Simulation summary

| formula | symmetry | case | theory | computed widest gap in the density of states around EF [eV] | computed HOMO-LUMO energy gap ΔEHL [eV] | M_tot per cell [μB] | max. atomic spin moment ms [μB] |
|---|---|---|---|---|---|---|---|
| tetragonal ordered Mg0.5Zn0.5S | P-4m2, no. 115 | Sb_Zn center, on 1 of 8 sublattice sites | HSE06 | 1.152 | 1.130 | 1 | 0.418 |